Calculated properties

EuTl3 (space group Pm-3m) / DFT-LDA / DOS within ~0.2 eV of E_F 0.828 states/eV per atom / mean magnitude of the group velocity on the Fermi surface 5.441 10⁵ m/s / spin polarization near E_F 31.02 % / largest local magnetic moment (spin contribution) 6.725 μB
MnNi2Zn(100) surface (space group I4/mmm, tetragonal), 7.5 Å film / WC / WF 4.30 eV